Calculated properties

Compound; Symmetry; Case; Theory; Result
monoclinic Bi5 Sn2 Sr4; P2/m, monoclinic; -; HSE; density of electronic states g(E) within roughly 0.4 eV on either side of the Fermi level 0.395 states/eV per atom
Ni8N; Fm-3m; (111) surface, 8.2 Å film; HSE; computed band gap 0.0 eV